CuGaSe2(110) (I-42d)/InGaP2(100) (P-4m2) [zincblende (110)] by r2SCAN+rVV10 → work of separation 1.46 J m-2, shortest distance across the interface 2.22 Å, interface dipole -0.0493 eV
BaWO4(001) (I41/a)/NiO(100) (Fm-3m) by r2SCAN+rVV10 → work of separation 0.829 J m-2, shortest distance across the interface 2.16 Å, interface dipole -0.298 eV
Pt(001) in contact with SrO-terminated SrTiO3(001) by r2SCAN+rVV10 (remark: this method failed a lab check: a work of adhesion's change between two substrates) → work of separation 1.34 J m-2, adhesion energy W_ad (capped at twice the metal's surface energy) 1.34 J m-2, contact angle 118 degrees
Rb2S(110) (Fm-3m)/K2Se(110) (Fm-3m), coincidence cell 2 by r2SCAN+rVV10 → work of separation 0.659 J m-2, shortest distance across the interface 3.23 Å, interface dipole -0.640 eV
Rh(001) on NbN(001) (rock salt structure) by r2SCAN+rVV10 → work of separation 3.77 J m-2, adhesion energy W_ad (capped at twice the metal's surface energy) 3.77 J m-2, contact angle 76.9 degrees, interlayer distance at the interface 2.00 Å
AlN(11-20) (P63mc)/Si(110) (Fd-3m) by r2SCAN+rVV10 → work of separation 2.28 J m-2, shortest distance across the interface 1.80 Å, interface dipole -1.39 eV
P42/mnm ZnF2(100) on F-43m SiGe(110) by r2SCAN+rVV10 → work of separation 1.39 J m-2, shortest distance across the interface 1.66 Å, interface dipole 0.343 eV
CaTiO3(010) (Pnma)/MgS(100) (Fm-3m) by r2SCAN+rVV10 → work of separation 1.53 J m-2, shortest distance across the interface 2.20 Å, interface dipole -2.75 eV
P6/mmm YCu5(10-10) on Pna21 MgSiN2(120) by r2SCAN+rVV10 (remark: this method failed a lab check: work of separation) → work of separation 3.05 J m-2
NaBr(110) (Fm-3m)/SrZnO2(001) (Pnma) by r2SCAN+rVV10 → work of separation 1.16 J m-2, shortest distance across the interface 2.18 Å, interface dipole -0.0309 eV
LaScO3(100) (Pnma)/HgCdTe2(100) (P-4m2) [zincblende (110)] by r2SCAN+rVV10 → work of separation 0.457 J m-2, shortest distance across the interface 2.20 Å, interface dipole -0.551 eV
Pnma LaInO3(100) on Pnma GdScO3(001) by r2SCAN+rVV10 → work of separation 2.73 J m-2, shortest distance across the interface 2.10 Å